GeSiS4 (space group I222) was studied in r²SCAN+rVV10 (remark: no self-trapped carrier was found), where its self-trapped hole (STH) binding energy equals 0.00 eV.
Y3P2Se (space group P-3m1) was studied in r²SCAN+rVV10, where its enthalpy of formation equals -2.03 eV/atom.